InGaZnO4 with an amorphous structure, O atom (bonded to 1 In, 1 Ga and 2 Zn; 2.98 Å from the defect) at an O vacancy holding one H (charge -1; as H on metal; the missing O was bonded to 1 In, 2 Ga and 1 Zn; nearest metals Zn at 1.8 Å, Ga at 2.2 Å, Ga at 2.4 Å, In at 2.5 Å and Ga at 2.9 Å) by r2SCAN (remark: not checked against measurements; a learned potential made the glass; it may ionize in a larger cell; metals trap two of the electrons, and in HSE06 such forms are almost never as stable as charge +1; includes a lasting rearrangement of the glass; without the cell's charged background, about 0.2 eV higher per unit of positive charge; with the core hole its sign may differ) -> initial-state O 1s core-level binding energy shift relative to the O average in the defect-free film 0.61 eV, initial-state oxygen 1s core-electron binding energy minus that of the same atom without the defect 0.03 eV
amorphous In-Ga-Zn oxide (In:Ga:Zn = 1:3:6), O atom (bonded to 4 Zn; 3.35 Å from the defect) at an O vacancy (charge 0; the missing O was bonded to 1 Ga and 2 Zn; nearest metals Ga at 1.5 Å, Zn at 1.6 Å, Zn at 2.6 Å, Ga at 2.9 Å and Zn at 3.7 Å) by r2SCAN (remark: not checked against measurements; a learned potential made the glass; includes a lasting rearrangement of the glass; with the core hole its sign may differ) -> initial-state O 1s core-level binding energy shift relative to the O average in the defect-free film -0.11 eV, initial-state oxygen 1s core-electron binding energy minus that of the same atom without the defect -0.10 eV
amorphous indium gallium zinc oxide with an atomic ratio of In:Ga:Zn = 1:3:2, O atom (bonded to 2 Ga and 1 Zn; 3.08 Å from the defect) at interstitial H (charge +1; as a hydroxyl; nearest metals Zn at 2.4 Å, In at 2.4 Å, Zn at 2.5 Å, Zn at 2.7 Å and Zn at 2.7 Å) by r2SCAN (remark: not checked against measurements; a learned potential made the glass; without the cell's charged background, about 0.2 eV higher per unit of positive charge; with the core hole its sign may differ) -> initial-state O 1s core-level binding energy shift relative to the O average in the defect-free film -0.22 eV, initial-state oxygen 1s core-electron binding energy minus that of the same atom without the defect 0.20 eV
amorphous In-Ga-Zn oxide (In:Ga:Zn = 4:1:1), O atom (bonded to 2 In, 1 Ga and 1 Zn; 2.53 Å from the defect) at an O vacancy holding one H (charge +1; as H on metal; the missing O was bonded to 3 In and 1 Ga; nearest metals In at 2.2 Å, In at 2.2 Å, In at 2.3 Å, Ga at 2.4 Å and In at 3.1 Å) by r2SCAN (remark: not checked against measurements; a learned potential made the glass; without the cell's charged background, about 0.2 eV higher per unit of positive charge; with the core hole its sign may differ) -> initial-state O 1s core-level binding energy shift relative to the O average in the defect-free film 0.10 eV, initial-state oxygen 1s core-electron binding energy minus that of the same atom without the defect 0.28 eV
amorphous In-Ga-Zn oxide (In:Ga:Zn = 2:1:2), O atom (bonded to 3 In and 1 Zn; 3.39 Å from the defect) at an O vacancy (charge +2; the missing O was bonded to 2 In, 1 Ga and 1 Zn; nearest metals Ga at 2.1 Å, Zn at 2.4 Å, In at 2.4 Å, In at 2.6 Å and Ga at 3.2 Å) by r2SCAN (remark: not checked against measurements; a learned potential made the glass; without the cell's charged background, about 0.2 eV higher per unit of positive charge; with the core hole its sign may differ) -> initial-state O 1s core-level binding energy shift relative to the O average in the defect-free film 0.35 eV, initial-state oxygen 1s core-electron binding energy minus that of the same atom without the defect -0.01 eV
amorphous indium gallium zinc oxide with an atomic ratio of In:Ga:Zn = 1:1:4, O atom (bonded to 2 In and 1 Zn; 2.86 Å from the defect) at an O vacancy (charge 0; the missing O was bonded to 1 In, 1 Ga and 2 Zn; nearest metals Ga at 1.6 Å, Zn at 1.7 Å, In at 2.4 Å, Zn at 2.6 Å and Zn at 3.3 Å) by r2SCAN (remark: not checked against measurements; a learned potential made the glass; with the core hole its sign may differ) -> initial-state O 1s core-level binding energy shift relative to the O average in the defect-free film -0.52 eV, initial-state oxygen 1s core-electron binding energy minus that of the same atom without the defect 0.21 eV
amorphous ternary oxide containing indium and zinc in a mole ratio of 5 to 1, O atom (bonded to 4 In; 2.65 Å from the defect) at interstitial H (charge +1; as a hydroxyl; nearest metals In at 2.5 Å, In at 2.7 Å, In at 2.8 Å, In at 2.8 Å and In at 2.9 Å) by r2SCAN (remark: not checked against measurements; a learned potential made the glass; without the cell's charged background, about 0.2 eV higher per unit of positive charge; with the core hole its sign may differ) -> initial-state O 1s core-level binding energy shift relative to the O average in the defect-free film 0.46 eV, initial-state oxygen 1s core-electron binding energy minus that of the same atom without the defect 0.07 eV
amorphous indium gallium zinc oxide with an atomic ratio of In:Ga:Zn = 3:1:2, O atom (bonded to 3 In and 1 Zn; 2.47 Å from the defect) at interstitial H (charge -1; as a hydroxyl; nearest metals Zn at 2.2 Å, In at 2.5 Å, In at 2.7 Å, Ga at 3.3 Å and Ga at 3.3 Å) by r2SCAN (remark: not checked against measurements; a learned potential made the glass; the structure isn't a minimum in HSE06; it may ionize in a larger cell; metals trap two of the electrons, and in HSE06 such forms are almost never as stable as charge +1; includes a lasting rearrangement of the glass; without the cell's charged background, about 0.2 eV higher per unit of positive charge; with the core hole its sign may differ) -> initial-state O 1s core-level binding energy shift relative to the O average in the defect-free film -0.07 eV, initial-state oxygen 1s core-electron binding energy minus that of the same atom without the defect 0.08 eV
amorphous indium gallium zinc oxide with an atomic ratio of In:Ga:Zn = 2:1:1, O atom (bonded to 1 Ga and 3 Zn; 3.74 Å from the defect) at an O vacancy holding one H (charge -1; as H on metal; the missing O was bonded to 1 In, 1 Ga and 1 Zn; nearest metals Zn at 1.9 Å, In at 2.2 Å, Ga at 2.4 Å, Ga at 3.0 Å and Ga at 3.4 Å) by r2SCAN (remark: not checked against measurements; a learned potential made the glass; metals trap two of the electrons, and in HSE06 such forms are almost never as stable as charge +1; includes a lasting rearrangement of the glass; without the cell's charged background, about 0.2 eV higher per unit of positive charge; with the core hole its sign may differ) -> initial-state O 1s core-level binding energy shift relative to the O average in the defect-free film 0.10 eV, initial-state oxygen 1s core-electron binding energy minus that of the same atom without the defect -0.39 eV
amorphous In-Ga-Zn oxide (In:Ga:Zn = 5:1:3), O atom (bonded to 3 In and 1 Zn; 3.08 Å from the defect) at an O vacancy holding two H (charge 0; as two H on metals; the missing O was bonded to 3 In and 1 Zn; nearest metals In at 1.9 Å, In at 2.5 Å, In at 2.5 Å, Zn at 2.6 Å and In at 3.6 Å) by r2SCAN (remark: not checked against measurements; a learned potential made the glass; with the core hole its sign may differ) -> initial-state O 1s core-level binding energy shift relative to the O average in the defect-free film 0.46 eV, initial-state oxygen 1s core-electron binding energy minus that of the same atom without the defect 0.37 eV
amorphous ternary oxide containing indium and gallium in a mole ratio of 3 to 1, O atom (bonded to 4 In; 3.05 Å from the defect) at interstitial H (charge -1; as a hydroxyl; nearest metals In at 2.6 Å, In at 2.8 Å, In at 2.8 Å, In at 2.9 Å and Ga at 3.0 Å) by r2SCAN (remark: not checked against measurements; a learned potential made the glass; the structure isn't a minimum in HSE06; it may ionize in a larger cell; metals trap two of the electrons, and in HSE06 such forms are almost never as stable as charge +1; includes a lasting rearrangement of the glass; without the cell's charged background, about 0.2 eV higher per unit of positive charge; with the core hole its sign may differ) -> initial-state O 1s core-level binding energy shift relative to the O average in the defect-free film 0.00 eV, initial-state oxygen 1s core-electron binding energy minus that of the same atom without the defect -0.59 eV
amorphous indium gallium zinc oxide with an atomic ratio of In:Ga:Zn = 1:4:1, O atom (bonded to 2 Ga and 1 Zn; 2.85 Å from the defect) at an O vacancy holding two H (charge 0; as two H on metals; the missing O was bonded to 3 Ga; nearest metals Ga at 1.8 Å, Ga at 2.0 Å, Ga at 2.4 Å, Ga at 2.8 Å and Zn at 3.2 Å) by r2SCAN (remark: not checked against measurements; a learned potential made the glass; with the core hole its sign may differ) -> initial-state O 1s core-level binding energy shift relative to the O average in the defect-free film -0.08 eV, initial-state oxygen 1s core-electron binding energy minus that of the same atom without the defect -0.06 eV
amorphous indium gallium zinc oxide with an atomic ratio of In:Ga:Zn = 1:1:2, O atom (bonded to 2 Ga and 1 Zn; to 1 In and 2 Ga without the defect; 2.88 Å from the defect) at interstitial H (charge -1; as a hydroxyl; nearest metals In at 2.5 Å, In at 2.6 Å, Zn at 2.6 Å, Zn at 2.8 Å and In at 2.9 Å) by r2SCAN (remark: not checked against measurements; a learned potential made the glass; metals trap two of the electrons, and in HSE06 such forms are almost never as stable as charge +1; without the cell's charged background, about 0.2 eV higher per unit of positive charge; with the core hole its sign may differ) -> initial-state O 1s core-level binding energy shift relative to the O average in the defect-free film 0.03 eV, initial-state oxygen 1s core-electron binding energy minus that of the same atom without the defect -0.31 eV
amorphous indium gallium zinc oxide with an atomic ratio of In:Ga:Zn = 4:2:3, O atom (bonded to 3 In and 1 Zn; 3.05 Å from the defect) at interstitial H (charge +1; as a hydroxyl; nearest metals Zn at 2.3 Å, In at 2.6 Å, In at 2.6 Å, Zn at 2.6 Å and In at 3.0 Å) by r2SCAN (remark: not checked against measurements; a learned potential made the glass; the structure isn't a minimum in HSE06; includes a lasting rearrangement of the glass; without the cell's charged background, about 0.2 eV higher per unit of positive charge; with the core hole its sign may differ) -> initial-state O 1s core-level binding energy shift relative to the O average in the defect-free film -0.32 eV, initial-state oxygen 1s core-electron binding energy minus that of the same atom without the defect 0.02 eV
In2O3 with an amorphous structure, O atom (bonded to 4 In; 2.68 Å from the defect) at interstitial H (charge -1; as H on metal; nearest metals In at 1.8 Å, In at 2.3 Å, In at 2.5 Å, In at 2.5 Å and In at 3.2 Å) by r2SCAN (remark: not checked against measurements; a learned potential made the glass; usually not the lowest form at this charge; without the cell's charged background, about 0.2 eV higher per unit of positive charge; with the core hole its sign may differ) -> initial-state O 1s core-level binding energy shift relative to the O average in the defect-free film 0.08 eV, initial-state oxygen 1s core-electron binding energy minus that of the same atom without the defect 0.22 eV
amorphous ternary oxide containing gallium and zinc in a mole ratio of 5 to 1, O atom (bonded to 2 Ga and 1 Zn; 3.04 Å from the defect) at an O vacancy holding two H (charge +2; as one H on metal and a hydroxyl; the missing O was bonded to 3 Ga; nearest metals Ga at 1.8 Å, Ga at 1.9 Å, Ga at 2.2 Å, Ga at 3.4 Å and Ga at 3.7 Å) by r2SCAN (remark: not checked against measurements; a learned potential made the glass; without the cell's charged background, about 0.2 eV higher per unit of positive charge; with the core hole its sign may differ) -> initial-state O 1s core-level binding energy shift relative to the O average in the defect-free film 0.47 eV, initial-state oxygen 1s core-electron binding energy minus that of the same atom without the defect 0.37 eV
amorphous indium gallium zinc oxide with an atomic ratio of In:Ga:Zn = 5:1:6, O atom (neighbours Zn at 1.93 Å (which has 4 O), Zn at 1.94 Å (5 O), Zn at 1.94 Å (4 O), Zn at 2.10 Å (5 O)), sample 1, generated by quenching, no defect introduced by r2SCAN (remark: not checked against measurements; a learned potential made the glass) -> initial-state O 1s core-level binding energy shift relative to the O average in the defect-free film -0.14 eV
amorphous indium gallium zinc oxide with an atomic ratio of In:Ga:Zn = 1:2:1, O atom (bonded to 1 In and 2 Ga; 3.49 Å from the defect) at interstitial H (charge +1; as a hydroxyl; nearest metals Zn at 2.4 Å, Zn at 2.5 Å, Zn at 2.7 Å, Ga at 3.1 Å and Ga at 3.1 Å) by r2SCAN (remark: not checked against measurements; a learned potential made the glass; without the cell's charged background, about 0.2 eV higher per unit of positive charge; with the core hole its sign may differ) -> initial-state O 1s core-level binding energy shift relative to the O average in the defect-free film 0.28 eV, initial-state oxygen 1s core-electron binding energy minus that of the same atom without the defect 0.31 eV
amorphous In-Ga-Zn oxide (In:Ga:Zn = 2:3:1), O atom (bonded to 2 In, 1 Ga and 1 Zn; 3.38 Å from the defect) at interstitial H (charge -1; as a hydroxyl; nearest metals Zn at 2.5 Å, Ga at 2.5 Å, Ga at 2.6 Å, Ga at 2.8 Å and Ga at 3.2 Å) by r2SCAN (remark: not checked against measurements; a learned potential made the glass; metals trap two of the electrons, and in HSE06 such forms are almost never as stable as charge +1; without the cell's charged background, about 0.2 eV higher per unit of positive charge; with the core hole its sign may differ) -> initial-state O 1s core-level binding energy shift relative to the O average in the defect-free film 0.17 eV, initial-state oxygen 1s core-electron binding energy minus that of the same atom without the defect 0.12 eV
amorphous ternary oxide containing indium and zinc in a mole ratio of 1 to 1, O atom (bonded to 3 In and 1 Zn; 3.90 Å from the defect) at interstitial H (charge -1; as H on metal; nearest metals In at 1.8 Å, In at 2.0 Å, In at 2.9 Å, In at 2.9 Å and In at 3.0 Å) by r2SCAN (remark: not checked against measurements; a learned potential made the glass; usually not the lowest form at this charge; without the cell's charged background, about 0.2 eV higher per unit of positive charge; with the core hole its sign may differ) -> initial-state O 1s core-level binding energy shift relative to the O average in the defect-free film 0.12 eV, initial-state oxygen 1s core-electron binding energy minus that of the same atom without the defect -0.01 eV
amorphous indium gallium zinc oxide with an atomic ratio of In:Ga:Zn = 3:1:1, O atom (bonded to 3 In and 1 Zn; 2.48 Å from the defect) at interstitial H (charge -1; as H on metal; nearest metals In at 1.9 Å, In at 2.0 Å, In at 2.7 Å, Zn at 2.9 Å and In at 3.2 Å) by r2SCAN (remark: not checked against measurements; a learned potential made the glass; usually not the lowest form at this charge; includes a lasting rearrangement of the glass; without the cell's charged background, about 0.2 eV higher per unit of positive charge; with the core hole its sign may differ) -> initial-state O 1s core-level binding energy shift relative to the O average in the defect-free film -0.10 eV, initial-state oxygen 1s core-electron binding energy minus that of the same atom without the defect -0.35 eV
amorphous ternary oxide containing indium and zinc in a mole ratio of 1 to 2, O atom (bonded to 2 In and 2 Zn; 2.62 Å from the defect) at interstitial H (charge -1; as a hydroxyl; nearest metals Zn at 2.5 Å, Zn at 2.5 Å, Zn at 2.6 Å, Zn at 2.6 Å and In at 2.7 Å) by r2SCAN (remark: not checked against measurements; a learned potential made the glass; it may ionize in a larger cell; metals trap two of the electrons, and in HSE06 such forms are almost never as stable as charge +1; without the cell's charged background, about 0.2 eV higher per unit of positive charge; with the core hole its sign may differ) -> initial-state O 1s core-level binding energy shift relative to the O average in the defect-free film -0.04 eV, initial-state oxygen 1s core-electron binding energy minus that of the same atom without the defect -0.16 eV
amorphous indium gallium zinc oxide with an atomic ratio of In:Ga:Zn = 3:2:1, O atom (bonded to 3 In; 2.86 Å from the defect) at an O vacancy (charge +2; the missing O was bonded to 3 In and 1 Ga; nearest metals In at 2.1 Å, In at 2.5 Å, In at 2.5 Å, Ga at 2.8 Å and Ga at 3.7 Å) by r2SCAN (remark: not checked against measurements; a learned potential made the glass; without the cell's charged background, about 0.2 eV higher per unit of positive charge; with the core hole its sign may differ) -> initial-state O 1s core-level binding energy shift relative to the O average in the defect-free film -0.22 eV, initial-state oxygen 1s core-electron binding energy minus that of the same atom without the defect 0.09 eV